## La8AsP2NS3 (C2/m)
DFT-r2SCAN results
mean separation ⟨d⟩ between phosphorus and its 6 closest neighbors: 2.949 angstrom
mean separation ⟨d⟩ between arsenic and its 6 closest neighbors: 2.987 angstrom

## Sr6AsP2At3 (#12)
DFT-r2SCAN results
mean separation ⟨d⟩ between phosphorus and its 6 closest neighbors: 3.041 angstrom
mean separation ⟨d⟩ between arsenic and its 6 closest neighbors: 3.089 angstrom

## Bi2Sn8AsP3 (#6)
DFT-PBEsol results
mean separation ⟨d⟩ between phosphorus and its 6 closest neighbors: 2.789 angstrom
mean separation ⟨d⟩ between arsenic and its 6 closest neighbors: 2.857 angstrom

## Ti2Hf2Mg4P3N5 (#1)
DFT-r2SCAN results
mean separation ⟨d⟩ between phosphorus and its 6 closest neighbors: 2.549 angstrom